DFT results

Within TPSS, trigonal RbNa$_{5}$ in P-3m1 (remark: doubtful: it includes the strain energy of another functional's geometry) is found to have a ΔH$_{mix}$ from the Im-3m end members Rb and Na of 33.89 meV atom⁻¹.

Within LDA, trigonal RbNa$_{2}$ in P-3m1 (remark: doubtful: it includes the strain energy of another functional's geometry) is found to have a ΔH$_{mix}$ from the Im-3m end members Rb and Na of 41.98 meV atom⁻¹.